Computed values

| Formula | Space group | Case | Method | Remark | Result |
|---|---|---|---|---|---|
| amorphous Ga-Zn oxide (Ga:Zn = 1:5) | - | O atom (bonded to 1 Ga and 2 Zn; 2.61 Å from the defect) at an O vacancy holding one H (charge -1; as H on metal; the missing O was bonded to 1 Ga and 3 Zn; nearest metals Ga at 1.7 Å, Zn at 1.8 Å, Zn at 2.3 Å, Zn at 2.6 Å and Zn at 3.1 Å) | LAK on r²SCAN geometries | such values missed their lab check; a learned potential made the glass; it may ionize in a larger cell; metals trap two of the electrons, and in HSE06 such forms are almost never as stable as charge +1; the sign means little, as η is near 1 | C_Q(¹⁷O) 4.37 MHz |
| amorphous oxide of Ga and Zn in the atomic ratio 1:2 | - | Zn atom (bonded to 4 O; 3.56 Å from the defect) at an O vacancy holding two H (charge +2; as one H on metal and a hydroxyl; the missing O was bonded to 2 Ga and 1 Zn; nearest metals Ga at 1.9 Å, Ga at 1.9 Å, Ga at 2.9 Å, Zn at 3.0 Å and Zn at 3.3 Å) | HSE06 on r²SCAN geometries | such values missed their lab check; a learned potential made the glass | ⁶⁷Zn NMR quadrupolar coupling parameter C_Q 26.8 MHz |
| α-cristobalite SiO2(101) slab bearing 4.9 single silanols (≡Si-OH) per square nanometer of surface | - | band of the O-H stretch of weakly hydrogen-bonded OH bonded to Si (the lower in wavenumber of 2 such; one mode per cell) at the reacting site before the step O-SiMe3* + HfCl4 → O-HfCl3* + SiMe3Cl (earlier: SiMe3(NMe2) binds at O-H and loses NMe2 as HNMe2), 1.6 nm² supercell | DFT-PBEsol | not checked against measurements; rough, from few k-points | sum of the two in-plane components of the infrared intensity per cell 560 km/mol |
| cubic RuAl | Pm-3m | Ta randomly substituted for Al, 24% of Al sites, equivalent to 11.8 per 100 total lattice sites | DFT-PBEsol | - | ρ_calc 9.95 g/cm³; volumetric strain with respect to the ideal crystal with an equal number of sites (error bar of at least 0.5 percentage points) 4.0 % |